First-principles data

PBEsol on r²SCAN+rVV10 geometries run on freestanding polar orthorhombic (Pmn2_1) HfO2 (011) slab with 5 cation layers, indexed on a 3.4 × 5.1 × 3.8 Å cell, with 1 × (OH⁻ added on the positive face and H⁺ added on the negative face) per 43 Å² cell, faces named by its polarization as cut (remark: not checked against measurements; the film left that phase as it relaxed, and what it became depends on the search) finished: slab energy in excess of the bulk crystal and free H2O at 0 K, divided by the total area of both surfaces = 0.852 J/m2, relative energy (references: bulk monoclinic P21/c and free H2O, 0 K) = 346.2 meV per cation
one-shot HSE06 on r²SCAN+rVV10 orbitals and geometries run on unsupported 8-cation-layer (011) slab cleaved from ferroelectric o-ZrO2 (Pca21), c as the polar axis, unpassivated, surface polarity assigned as cleaved (remark: not checked against measurements; the film left that phase as it relaxed, and what it became depends on the search) finished: surface excess energy per unit area relative to the parent crystal, averaged over both sides = 1.171 J/m2, total energy relative to the bulk m-phase (P21/c) = 408.0 meV per cation